lithium mercury aluminum sulfide (Li2HgAl2S5) (C2, monoclinic) / HSE06 / computed min. direct gap 3.50 eV
BaLa6O4(PO4)4 (P-1) / HSE06 / computed min. direct gap 6.66 eV / D_calc 5.25 g cm⁻³ / decomposition energy ΔE_d (compound minus competing phases) 21 meV per atom